First-principles data

compound  space group  system  method  remark  result
V$_{3}$C  -  (100) surface slab, ~8 Å thick, outermost V replaced by W  HSE06  -  calculated E$_{g}$ 0.00 eV
HfRuPdGa  I-4m2  (100) surface, 6.3 Å film  HSE06  doubtful: it includes the strain energy of another functional's geometry  surface energy γ 2.10 J/m2
rhombohedral SrNiCu$_{2}$  R3m  (11$\bar{2}$0) slab, d$_{slab}$ = 4.1 Å  AM05  -  surface energy γ 1.43 J/m2
Cs2PbSn2Te4  C2/m  -  PET-MAD-S 1.6 (machine-learned potential)  without LO-TO splitting  highest phonon wavenumber at q = 0 (without LO–TO splitting) 156 cm⁻¹